First-principles data

NbNi2 (Immm, orthorhombic) | r²SCAN | longest distance from Ni to its first shell of neighbours: 2.755 Å
HfTi2PdNi3P4 (Pm, monoclinic), at 4 GPa | r²SCAN | longest distance from Ni to its first shell of neighbours: 2.866 Å | change in volume: -2.228 %
alpha-NiMoO4 (C2/m, monoclinic), under biaxial strain of +0.8% in the (001) plane | HSE | longest distance from Ni to its first shell of neighbours: 2.123 Å | strain normal to the (001) plane: -0.662 %
Mn3Fe2Ni2 (Imm2, orthorhombic) | GGA-PBEsol (remark: doubtful) | longest distance from Ni to its first shell of neighbours: 2.508 Å
CoNi3Si4 (Pmc21), -3% biaxial strain in the (001) plane | r²SCAN | longest distance from Ni to its first shell of neighbours: 2.736 Å | strain normal to the (001) plane: 2.896 %
ZnNi5 (Cmmm, orthorhombic), +1.5% [100] uniaxial strain | GGA-PBEsol | longest distance from Ni to its first shell of neighbours: 2.508 Å | mean transverse strain: -0.546 %
CoPtNiSi3 (Pmm2, orthorhombic), under biaxial strain of -0.5% in the (100) plane | r²SCAN | longest distance from Ni to its first shell of neighbours: 2.494 Å | strain normal to the (100) plane: 0.836 %
Ti3Ni4Ge4 (Immm, orthorhombic), at 6 GPa | r²SCAN | longest distance from Ni to its first shell of neighbours: 2.743 Å | change in volume: -3.241 %
Mn4FeNi3 (Pmmm, orthorhombic), -1% [010] uniaxial strain | GGA-PBEsol | longest distance from Ni to its first shell of neighbours: 2.937 Å | mean transverse strain: 0.326 %
Fe3Co2Ni7 (C2, monoclinic), under biaxial strain of -1% in the (001) plane | GGA-PBEsol | longest distance from Ni to its first shell of neighbours: 2.480 Å | strain normal to the (001) plane: 0.540 %
Na2AlNiO4 (P2/m, monoclinic), at 6 GPa | r²SCAN (remark: not the ground state) | longest distance from Ni to its first shell of neighbours: 2.000 Å | change in volume: -3.750 %
Co5Ni3 (Cmmm), +2.25% uniaxial strain along [100] | r²SCAN | longest distance from Ni to its first shell of neighbours: 2.512 Å | mean transverse strain: -0.930 %